CaMgO4 [R-3, no. 148] (P-1 order with 50% unlike pairs) was studied in TM (remark: doubtful: it includes the strain energy of another functional's geometry), where its formation energy equals -1.9 eV/atom.

Within HSE06, Ni7Ga [I4/mmm, no. 139] (on the lattice of Fe7Ga) is found to have a density of states within about 0.2 eV of the Fermi level of 0.316 states/eV per atom, a spin polarisation near the Fermi level of -20.54 % and a largest spin moment on one atom of 0.978 μB.

Within LDA, Y3Si [Pm-3m, no. 221] is found to have a density of states within about 0.4 eV of the Fermi level of 1.144 states/eV per atom.

ZrTeS2 [Pm] (+3% biaxial strain in the (001) plane) was studied in HSE12s, where its calculated band gap equals 0.9 eV.